Computed values

| compound | symmetry | system | theory | remark | magnetic moment per atom [μB/atom] |
|---|---|---|---|---|---|
| EuZn2P2(11-20) surface | P-3m1, trigonal | 4.0 Å thin film | GGA-PBEsol | - | 1.4 |
| NaMnP | P4/nmm | (100) surface, 5.6 Å film | GGA-PBE | - | 0.8 |
| Fe2CoPd(110) surface | P4/mmm, tetragonal | 5.8 Å thin film | LDA | - | 2.0 |
| vanadium(IV) selenide | P-3m1, trigonal | ultrathin sheet, 2-layer-thick film | PBE+D3(BJ) | not the ground state; doubtful | 0.1 |
| CoFe | - | (010)-oriented film, roughly 10 Å in thickness, a {110} face of the cubic parent, outermost iron substituted with titanium | LDA | - | 1.2 |
| Fe2PtPd(110) surface | Pmmm, orthorhombic | 6.5 Å thin film | GGA-PBE | - | 1.7 |
| CaMnSn(100) surface | P4/nmm, tetragonal | 8.9 Å thin film | r²SCAN | not the ground state | 1.4 |
| tetragonal diiron arsenide(100) surface | P4/nmm, tetragonal | 5.5 Å thin film | GGA-PBE | - | 1.6 |
| CaCo2As2 | I4/mmm, tetragonal | - | LDA | - | 0.3 |
| CoAgCu(110) surface | I4mm, tetragonal | 9.2 Å thin film | PW91 | - | 0.6 |
| MgFeF4(100) surface | Cmmm, orthorhombic | 13.3 Å thin film | HSEsol | - | 0.7 |
| ReFe3(0001) surface | P6_3/mmc, hexagonal | 4.0 Å thin film | r²SCAN | doubtful | 1.2 |